Computed values

formula	symmetry	case	functional	result
Hf3Co8Cu	Cmcm	-	r²SCAN	E_form -0.2 eV/atom
triclinic Mn5Si4O14	P-1	-	r2SCAN+U	largest site-resolved magnetic moment 4.21 μB; saturation magnetisation μ_0M_s 0.00 T; energy gain of the FM state over the most stable alternative spin configuration -16 meV per magnetic atom
monoclinic WAl31Bi16P16	C2	-	r2SCANh	calculated band gap 0.7 eV
HfRhGe	Pnma	(210) surface	r²SCAN	fluorine adsorption energy calculated with the r²SCAN functional -1.971 eV
BaNb4O11	P6322	neutral O vacancy, O-rich	r²SCAN	ΔEf 4.5 eV
monoclinic TiTa8W2	C2/m	-	r²SCAN	ρ 16.06 g/cm^3; formation energy ΔEcp relative to the most competing phases 23 meV/atom; E_coh per atom 7.69 eV/atom; electronic DOS g(EF) 1.03 per eV per atom
cubic thorium monoarsenide	Fm-3m	-	r²SCAN	shear elastic modulus 51 GPa; tensile modulus 132 GPa
rhombohedral USc2Ni9	R-3m	-	r²SCAN	rms group velocity of electrons at the Fermi energy 1.77 10⁵ m/s; intraband plasma frequency for a-axis polarisation 2.32 eV; b-axis plasma energy ħω_p 2.32 eV; plasma frequency ωp along c 2.37 eV